Pt2BaGe2 (space group I4/mmm); r²SCAN; reflectance (450 nm) 45 %; reflectance (550 nm) 60 %; reflectance (633 nm) 66 %; reflectance (650 nm) 66 %
Ga2Cu3Sr (space group Cmcm); r²SCAN; reflectance (450 nm) 48 %; reflectance (550 nm) 57 %; reflectance (633 nm) 66 %; reflectance (650 nm) 66 %